First-principles data

- BaZnSe₂ [P4₂/m, no. 84]: DFT (LDA) enthalpy of formation -1.24 eV per atom
- Hf₂Se₃Te [Pm, no. 6], Cl on the Se site (site 2 of 3), 1 of 12 replaced: DFT (LDA) (remark: doubtful: it includes the strain energy of another functional's geometry) ΔE_sub -0.88 eV
- V₁₁Pt [Immm, no. 71], (001) face, t_film = 6.2 Å: DFT (r2SCAN) calculated E_gap 0.00 eV
- SrY₂F₈ [P4/mmm, no. 123], neutral native Y interstitial, 33-atom supercell: DSH calculated largest Eg near the Fermi energy 9.524 eV, total spin magnetic moment of the cell 1 Bohr magnetons, largest local spin magnetic moment μ_spin 0.138 Bohr magnetons
- LaIrAl₆ [P4/mmm, no. 123], neutral vacancy on the Ir sublattice, 32-atom simulation cell, with respect to the elemental phases: DFT (r2SCAN) E_form 3.78 eV
- Ruddlesden–Popper Ba₃Zr₂O₇: DFT (PBEsol) (remark: doubtful) mh* (harmonic average over directions) 1.433 m_0
- CoPSe [P2₁/c, no. 14], (100) face, t_film = 11.1 Å: HISS calculated direct band gap 1.671 eV
- Ca₂Rh₃Pt [R-3m, no. 166], Ni on the Rh site, 1 of 12 replaced: optB88-vdW N(E) within ~0.4 eV of EF 0.822 states/eV per atom